We ran hybrid DFT (HSE06) on the (100) surface plane of Pb2AuI7 in P-1 (8.6 Å film) and found that its electron affinity is 4.83 eV.
When the (001) surface of CdGa2SnO6 in C2/c (8.3 Å film) is calculated with hybrid DFT (HSE06), the electron affinity is 4.78 eV.
We ran DFT-LDA on a free-standing 2D crystal of ZrSnSSe3 in Pm (1 layer) (remark: doubtful) and found that its electron affinity is 5.53 eV.
We ran DFT-LDA on the (11-20) surface plane of YAgSe2 in P-3m1 (4.0 Å film) and found that its electron affinity is 4.27 eV.
We ran hybrid DFT (HSE06) on the (110) surface plane of cubic K2GeF6 (11.6 Å film) and found that its electron affinity is 1.67 eV.
We ran TM on the (010) surface plane of ordered Mg0.5Cd0.5Se0.5Te0.5 in Cc (13.2 Å film) and found that its electron affinity is 3.75 eV.
We ran HSEsol on a sheet of CdHgTe2 and found that its electron affinity is 3.70 eV.
We ran DFT (PBEsol) on the (11-20) surface plane of FrPbCO3F in P-6m2 (10.8 Å film) and found that its electron affinity is 2.06 eV.